DFT results

Ruddlesden-Popper form of Ba4Hf3O10, stress-free, space group I4/mmm, the ideal Ruddlesden-Popper cell's axes a ≤ b; DFT (LDA) (remark: not checked against measurements; its symmetry isn't settled); mean bridging-anion bond angle between neighbouring octahedra: 179.2 degrees
Ruddlesden-Popper Sr4Ti3O10, stress-free, space group Cmce, the ideal Ruddlesden-Popper cell's axes a ≤ b; DFT (LDA) (remark: not checked against measurements); mean bridging-anion bond angle between neighbouring octahedra: 175.8 degrees
(Y, Al) co-substituted perovskite CaTiO3 (4 Y on Ca sites and 4 Al on Ti sites per 8 formula units), one quasi-random cell, stress-free, space group P1, pseudocubic axes a ≤ b ≤ c; DFT (LDA) (remark: not checked against measurements; the perovskite cell's tilts and polarity may come from its cation order); mean bridging-anion bond angle between neighbouring octahedra: 152.1 degrees; maximum absolute deviation of the lattice angles α, β, γ from 90°: 1.7 degrees
Ruddlesden-Popper Sr3Ti2O7, stress-free, space group I4/mmm, the ideal Ruddlesden-Popper cell's axes a ≤ b; DFT-PBEsol (remark: not checked against measurements); mean bridging-anion bond angle between neighbouring octahedra: 178.5 degrees
Ruddlesden-Popper form of Ca4Ti3O10, stress-free, space group P21/c, the ideal Ruddlesden-Popper cell's axes a ≤ b; DFT (LDA) (remark: not checked against measurements; the Ruddlesden-Popper cell can't hold tilts that may lower it); mean bridging-anion bond angle between neighbouring octahedra: 154.4 degrees; maximum absolute deviation of the lattice angles α, β, γ from 90°: 0.8 degrees
perovskite PbZrO3, stress-free, space group R3c, pseudocubic axes a ≤ b ≤ c; DFT (LDA) (remark: not checked against measurements); mean bridging-anion bond angle between neighbouring octahedra: 158.8 degrees; maximum absolute deviation of the lattice angles α, β, γ from 90°: 0.2 degrees
perovskite modification of CaTiO3, stress-free, space group Pnma, pseudocubic axes a ≤ b ≤ c; DFT-PBEsol (remark: not checked against measurements; its symmetry isn't settled); mean bridging-anion bond angle between neighbouring octahedra: 153.8 degrees; maximum absolute deviation of the lattice angles α, β, γ from 90°: 1.1 degrees
perovskite CaTiO3 with 2 La for Ca and 2 Sc for Ti in 8 formula units, one quasi-random cell, stress-free, space group P1, pseudocubic axes a ≤ b ≤ c; r2SCAN+rVV10 (remark: not checked against measurements; the perovskite cell's tilts and polarity may come from its cation order); mean bridging-anion bond angle between neighbouring octahedra: 153.0 degrees; maximum absolute deviation of the lattice angles α, β, γ from 90°: 0.7 degrees